DFT results

cyclo[C(CH2CH3)(Si)CHCHCHCH]* on Ni/Si-terminated NiSi(111) by r2SCAN+rVV10//rev-vdW-DF2 (remark: the same calculation in rev-vdW-DF2 missed its lab check) => formation energy (against CH4(g), SiH4(g) and H2(g)) 5.93 eV
Ta(HCl)(NH)(ads) on nitrogen-terminated ε-TaN(10-11) by RPBE//rev-vdW-DF2 (remark: the same calculation in rev-vdW-DF2 missed its lab check; some starts fell apart, so it may be short-lived) => formation energy (against Ta(s), HCl(g), NH3(g) and H2(g)) 0.05 eV
HCO adsorbed on Ru(0001) with a precoverage of 9.8 CO nm⁻², slab cell with a surface area of 1.02 nm² by RPBE//rev-vdW-DF2 (remark: the same calculation in rev-vdW-DF2 missed its lab check on clean surfaces) => formation energy (against CH4(g), H2O(g) and H2(g)) 2.40 eV
BH adsorbed on the Ir (111) facet by optB88-vdW//rev-vdW-DF2 (remark: the same calculation in rev-vdW-DF2 missed its lab check) => formation energy (against BH3(g) and H2(g)) -2.07 eV
Mo(C2H4)F5 adsorbed on Mo(110) by r2SCAN+rVV10//rev-vdW-DF2 (remark: the same calculation in rev-vdW-DF2 missed its lab check; some starts fell apart, so it may be short-lived) => formation energy (against Mo(s), CH4(g), HF(g) and H2(g)) -3.31 eV
N(CH3)2 bound to the Si-terminated (210) face of HfSi (unit cell with b < c < a) by RPBE//rev-vdW-DF2 (remark: the same calculation in rev-vdW-DF2 missed its lab check) => formation energy (against CH4(g), NH3(g) and H2(g)) 1.94 eV
interstitial Cl in amorphous In2O3, at a site where it rests at charge -1 as a chloride ion, with Cl bonded to In at 2.46 Å, In at 2.83 Å, Fermi level at the conduction band minimum, against ½Cl2 by DFT (r2SCAN) (remark: a learned potential made the glass; not checked against measurements; one site in one model; includes a lasting rearrangement of the glass) => formation energy (charge -1) -1.29 eV
adsorbed atomic O on Si-terminated PtSi(011) (cell with b < a < c) by optB88-vdW//rev-vdW-DF2 (remark: the same calculation in rev-vdW-DF2 missed its lab check; the surface itself rearranges) => formation energy (against H2O(g) and H2(g)) -0.56 eV